First-principles data

RPBE ΔSCF on r2SCAN+rVV10 geometries run on pristine copper (111) substrate, surface Cu atom (bonded to 9 Cu, and to F of the adsorbate; level with the adsorbate-free surface's top heavy atom; one of 3 alike) beside adsorbed atomic F, adsorbed at an areal density of 1.14/nm² (remark: its lab check passed, but had no case like this) finished: Cu 2p3/2 core-level binding energy relative to EF (calibrated against one experimental peak) = 932.34 eV, binding energy offset of the copper 2p3/2 photoemission peak from the substrate's own peak = -0.47 eV